{"formula": "MoSe2", "sg": "P63/mmc", "case": "P substituting for Se, under -3% of biaxial strain in the (0001) plane, 6.25% P", "xc": "PBE+D3(BJ)", "computed largest energy gap near the Fermi level [eV]": 0.395, "computed occupied-unoccupied gap [eV]": 0.000, "lab value": "undoped MoSe2 (P63/mmc): band gap 1.1 eV (indirect)"}
{"formula": "InBSb2", "sg": "P-4m2", "case": "point defect Zn(In), dopant: Zn, 12.5%", "xc": "DFT-PBEsol", "density of electronic states g(E) within roughly 0.4 eV on either side of the Fermi level [states/eV per atom]": 0.190}
{"formula": "TiTaAl6", "sg": "P4/mmm", "case": "neutral point defect Al(Ta), 32-atom supercell, elemental reference states", "xc": "DFT-PBE", "defect formation enthalpy ΔH_f [eV]": 1.90}
{"formula": "khatyrkite (Al2Cu)", "case": "(100) surface, 9.0 Å thin film", "xc": "DFT (r2SCAN)", "workfunction [eV]": 4.25}
{"formula": "HfSi2", "sg": "Fddd", "xc": "DFT-PBE", "density of electronic states g(E) within roughly 0.2 eV on either side of the Fermi level [states/eV per atom]": 0.305}
{"formula": "InAs", "sg": "Pa-3", "case": "(001) surface, 3.8 Å film", "xc": "DFT-PBE", "surface energy [J m⁻²]": 0.23, "lab value": "InAs (F-43m): surface energy 0.43 J/m² (single crystal, (110) face, indentation)"}
{"formula": "ordered ZnS0.4Te0.6", "sg": "R3m", "case": "(11-20) surface, 8.2 Å thin film", "xc": "DFT-PBEsol", "IP [eV]": 5.43}
{"formula": "Zr2Ti2Mg3Cd", "sg": "I4mm", "case": "point defect Ta(Zr) (site 2 of 2), dopant: Ta, 25%", "xc": "DFT-PBEsol", "unit cell dimension a [Å]": 4.124, "length of lattice vector c [Å]": 18.62, "average distance from the dopant site to its 12 nearest neighbors [Å]": 3.031, "volume change per atom [%]": -2.143}